Computed values

Al₇BN₈ (Cm), iridium replacing boron (IrB), an ordered alloy by HSE → emission linewidth at 300 K for hole capture by the -1 charge state 0.63 eV
monoclinic zirconia, molybdenum replacing zirconium (MoZr) by HSE → emission linewidth at 300 K for hole capture by the 0 charge state 0.68 eV
alpha-quartz GeO2 (P3121), Mg on Ge's site by DD-RSH-CAM → PL band width W(300 K) for electron capture by the 0 state 0.81 eV
cubic gallium phosphide, iridium replacing gallium (IrGa) by DD-RSH-CAM → emission linewidth at 300 K for hole capture by the -1 charge state 0.25 eV
ordered In₀.₂₅Al₀.₇₅As (P4̄3m), gold replacing indium (AuIn), an ordered alloy by DD-RSH-CAM → emission linewidth at 300 K for hole capture by the -2 charge state 0.23 eV
c-boron phosphide, palladium replacing boron (PdB) by HSE → PL band width W(300 K) for electron capture by the +1 state 0.23 eV
Mg3CdTe4 (P-43m), Sb on Te's site, an ordered alloy by HSE (remark: not checked against measurements) → PL band width W(300 K) for electron capture by the 0 state 0.36 eV
C-type yttrium oxide, iron replacing yttrium (FeY), on the 8a site with 6 O neighbours at a mean 2.28 Å by HSE (remark: this method missed its lab check on levels) → emission linewidth at 300 K for hole capture by the -1 charge state 0.69 eV
trigonal yttrium oxyfluoride, nickel replacing yttrium (NiY) by DD-RSH-CAM (remark: this method missed its lab check on levels) → PL band width W(300 K) for electron capture by the 0 state 0.92 eV
zinc-blende CdTe (F-43m), interstitial Pd by HSE (remark: a lower state may be missing; this method missed its lab check on levels) → PL band width W(300 K) for electron capture by the +1 state 0.24 eV
ordered Mg₀.₅Zn₀.₅O (Pmc2₁), tin replacing zinc (SnZn), an ordered alloy by HSE (remark: a charge may not be stable) → emission linewidth at 300 K for hole capture by the +1 charge state 0.66 eV
α-AlF3 (R-3c), interstitial Ar by DD-RSH-CAM (remark: a lower state may be missing; the carriers may be the host's own; a charge may not be stable; this method missed its lab check on levels) → PL band width W(300 K) for electron capture by the +1 state 1.11 eV
ordered AlSb₀.₇₅As₀.₂₅ (P4̄3m), lead replacing aluminum (PbAl), an ordered alloy by DD-RSH-CAM (remark: this method missed its lab check on levels) → emission linewidth at 300 K for hole capture by the 0 charge state 0.22 eV
ferroelectric lithium niobate, rhodium replacing niobium (RhNb) by HSE → PL band width W(300 K) for electron capture by the -1 state 0.67 eV
ordered In₀.₂₅Al₀.₇₅P (P4̄3m), molybdenum replacing aluminum (MoAl), an ordered alloy by DD-RSH-CAM → PL band width W(300 K) for electron capture by the +1 state 0.28 eV
ordered Ga₀.₅Al₀.₅Sb (P4̄m2), interstitial tantalum (Taᵢ), an ordered alloy by DD-RSH-CAM (remark: a lower state may be missing; this method missed its lab check on levels) → PL band width W(300 K) for electron capture by the +2 state 0.17 eV